a free-standing (111) film of 5 cation layers cut from polar orthorhombic (Pca21) HfO2 (polar axis c, with 1 HCl taken up on each face per 45 Å² cell) was studied in r2SCAN on r2SCAN+rVV10 geometries (remark: not checked against measurements; includes the effect of the field from its faces' net charge), where its excess energy per surface area (mean of both faces, relative to the crystal and free HCl at 0 K) equals 0.840 J/m², its energy relative to the bulk monoclinic (P21/c) phase and free HCl at 0 K equals 297.2 meV per cation and its energy change from the bare film (per HCl taken up, negative if favorable) equals -1.854 eV.

Within HSE06 on r2SCAN+rVV10 geometries, a slab model of the orthorhombic Pca21 ZrO₂ (011) surface (free-standing, 8 cation layers) (biaxially strained by +3%, bare surfaces, polar axis [001], surface polarity assigned as cut) (remark: not checked against measurements; the film left that phase as it relaxed, and what it became depends on the search) is found to have an excess energy per surface area (mean of both faces, relative to the equally strained crystal) of 1.174 J/m², an energy relative to the bulk monoclinic (P21/c) phase without strain of 493.0 meV per cation and a vacuum level at the polarization's positive face minus that at its negative face of 0.00 eV.